{"compound": "PaTh₄Bi₃O₁₅", "space_group": "R3m", "method": "HSE06 hybrid DFT", "calculated E_gap [eV]": 3.45}
{"compound": "BaCsSi₂NH₆F₂₂", "space_group": "P1", "method": "derived from DFT (r2SCAN)", "Eg (r2SCAN starting point of G0W0) [eV]": 4.59}
{"compound": "Sn₃Hf₅Ba", "space_group": "Cmcm", "method": "r2SCAN meta-GGA", "net magnetic moment μ [Bohr magnetons per atom]": 0.03}
{"compound": "Pd₁₂VY₃", "space_group": "Im3̄m", "method": "r2SCAN meta-GGA", "heat of formation [eV/atom]": -0.72}
{"compound": "HfMn2H2", "space_group": "I-4", "system": "u: 5.4, double counting: fixed, bands: r2scan, kelvin: 600", "method": "r2SCAN+DMFT at 600 K with U = 5.4 eV and a fixed double counting", "magnetic-ion contribution to the states at the poorer edge of the DMFT gap (0 if there is no gap or a wide band sets it) [%]": 0.00}
{"compound": "B₂O₃-II", "method": "r2SCAN's bands and phonons, by Fröhlich's formula", "Fröhlich coupling constant α of the more strongly coupled carrier (r2SCAN phonons)": 3.6}
{"compound": "Pt3SnSe6", "space_group": "Pm", "system": "no spin", "method": "r2SCAN+rVV10", "crystal density [g/cm^3]": 9.01, "E_coh [eV/atom]": 4.26, "N(EF) [per eV per atom]": 0.075}
{"compound": "Co₄Fe₃Lu₂B₃", "space_group": "P6/mmm", "method": "r2SCAN meta-GGA", "remark": "the magnetic order is undecided", "maximum on-site magnetic moment [μ_B]": 2.40, "saturation magnetic polarisation Js [T]": 0.72, "Fermi-level spin polarization magnitude [%]": 6, "min(E_non-FM) − EFM [meV per magnetic atom]": 2}